Simulation summary

formula & symmetry & case & theory & surface energy per unit area [J/m²] \\
\hline
CaIr$_3$B$_2$ (calcium iridium boride) & P6/mmm & (30-31) facet & r²SCAN & 2.18 \\
YPaO$_4$ (yttrium protactinium oxide) & I4$_1$/amd & (112) facet & r²SCAN & 0.95 \\